DFT results

* La8CN3 (#12): r2SCAN+rVV10 geometric thickness of one layer (without vdW radii) 2.85 angstrom, center-to-center distance between adjacent layers in the bulk 6.64 angstrom, shortest interatomic distance between layers 4.25 angstrom
* monoclinic As2Se3 (P21/c), Br on Se's site, site 4e at 0.13 0.62 0.6: r2SCAN+rVV10 with HSE06 band edges full width at half maximum of the emission band at 300 K for hole capture at charge 0 0.35 eV